Crystal, Symmetry, Case, Theory, Result
Hf2TiN3, Immm, -0.8% (001) biaxial strain, PET-OMat-S (machine-learned potential), "energy relative to the unstrained cell 2.206 meV/atom; mean in-plane stress, positive in tension -4.011 GPa"
ordered AlP0.25As0.75, Amm2, +0.75% (001) biaxial strain, GFN1-xTB (tight binding), "energy relative to the unstrained cell 0.598 meV/atom; mean in-plane stress, positive in tension 0.592 GPa"
ordered Mg0.25Zn0.75O, I-42m, "+2.4% (001) biaxial strain, out-of-plane dimension fixed", PBEsol, "energy relative to the unstrained cell 10.11 meV/atom; mean in-plane stress, positive in tension 6.371 GPa"
CaZn2P2, P-3m1, +0.75% biaxial strain in the (11-20) plane, PET-OMAD-S+D3(BJ) (machine-learned potential), "energy relative to the unstrained cell 0.989 meV/atom; mean in-plane stress, positive in tension 1.181 GPa"
ordered W0.5Mo0.5SSe, P-6m2, -3% (0001) biaxial strain, PBE+D3(BJ), "energy relative to the unstrained cell 29.37 meV/atom; mean in-plane stress, positive in tension -8.776 GPa"
InGaAl2P4, R3m, +1.5% biaxial strain in the (10-10) plane, GFN1-xTB (tight binding), "energy relative to the unstrained cell 4.117 meV/atom; mean in-plane stress, positive in tension 1.904 GPa"
Cd6S5Te, P3m1, -1.5% (0001) biaxial strain, MACE-MPA-0 (machine-learned potential), "energy relative to the unstrained cell 3.043 meV/atom; mean in-plane stress, positive in tension -1.178 GPa"
Ga2AlAs3, I-4m2, "+3% (001) biaxial strain, out-of-plane dimension fixed", r2SCAN, "energy relative to the unstrained cell 20.57 meV/atom; mean in-plane stress, positive in tension 4.495 GPa"
ordered Hf0.5Ti0.5O2, P2/c, -0.5% uniaxial strain parallel to [001], PBE, "energy relative to the unstrained cell 0.243 meV/atom; uniaxial stress, positive in tension -1.188 GPa"
ordered Si0.5Ge0.5, R3m, +2.4% (0001) biaxial strain, PBE, "energy relative to the unstrained cell 13.59 meV/atom; mean in-plane stress, positive in tension 3.932 GPa"
PX-phase PbTiO3, -, +1.2% (001) biaxial strain, SevenNet-l3i5 (machine-learned potential), "energy relative to the unstrained cell 0.925 meV/atom; mean in-plane stress, positive in tension 0.771 GPa"
ordered MnSe0.75Te0.25, Pmm2, -2.4% uniaxial strain parallel to [100], MACE-MPA-0 (machine-learned potential), "energy relative to the unstrained cell 2.200 meV/atom; uniaxial stress, positive in tension -1.399 GPa"
cubic perovskite SrNbO3, Pm-3m, -1.5% biaxial strain in the (110) plane, PET-OMat-S (machine-learned potential), "energy relative to the unstrained cell 5.240 meV/atom; mean in-plane stress, positive in tension -4.169 GPa"
In3AsSb2, Imm2, +0.75% biaxial strain in the (001) plane, r2SCAN+D3(BJ)-ATM, "energy relative to the unstrained cell 0.740 meV/atom; mean in-plane stress, positive in tension 0.481 GPa"
ordered Hg0.5Zn0.5S0.5Se0.5, R3m, -2.4% uniaxial strain parallel to [0001], PET-OMAD-S (machine-learned potential), "energy relative to the unstrained cell 3.644 meV/atom; uniaxial stress, positive in tension -2.023 GPa"
ordered KTa0.5Nb0.5O3, P4mm, -0.8% (001) biaxial strain, PBE, "energy relative to the unstrained cell 1.912 meV/atom; mean in-plane stress, positive in tension -2.755 GPa"